Computed values

* HfO2 [Pca21], N on O's site next to N on O's site, charge +3, spin 1/2, on the O site with 3 Hf at a mean 2.10 Å and the O site with 4 Hf at a mean 2.18 Å, about C1 symmetry: PBEsol on HSE06 geometries (remark: the electron may be partly the host's own) combined contribution of all hafnium atoms to the net spin magnetisation 0.12 electrons, combined contribution of all nitrogen atoms to the net spin magnetisation 0.71 electrons, combined contribution of all oxygen atoms to the net spin magnetisation 0.16 electrons